{"formula": "zinc(II) oxide", "case": "silver substitutional on zinc adjacent to lithium in an interstitial position, charge 0, Cs symmetry, local vibrational mode: the highest of 6", "xc": "HSE06 at r2SCAN's lattice", "remark": "its lab check passed, but had no case like this", "harmonic wavenumber [cm-1]": 724}
{"formula": "H₃PO₄-mediated Si–N bond cleavage in the SiF₃-N(SiH₃)₂ cluster model of SiN_x in water", "case": "associative pathway, 2 additional explicit waters, etchant concentration 1 mol/L", "xc": "LC-ωPBE-D3(BJ)/SMD//B3LYP-D4", "remark": "this method missed its lab check", "Gibbs energy of the reactant complex relative to the separated reactants (25 °C) [kJ/mol]": 23.2, "Gibbs energy of the first transition state relative to the separated reactants (Si-O forms, 25 °C) [kJ/mol]": 39.7, "Gibbs energy of the first intermediate relative to the separated reactants (adduct, 25 °C) [kJ/mol]": 20.7, "Gibbs energy of the second intermediate relative to the separated reactants (adduct, 25 °C) [kJ/mol]": 18.4, "Gibbs energy of the third transition state relative to the separated reactants (2 H transfers, 25 °C) [kJ/mol]": 25.6, "Gibbs energy of the third intermediate relative to the separated reactants (adduct, 25 °C) [kJ/mol]": 9.0}